SnGeSi2O8 (space group P1); PBEsol (remark: doubtful: the cell and its end members may not have kept one structure); ΔE_mix vs. P21 GeSiO4 and P21 SnSiO4 10.20 meV per atom